DFT results

Li3Mg2ZnAs3 [Imm2], elements: Li and Zn | r²SCAN | minimum Li/Zn site-exchange energy 0.46 eV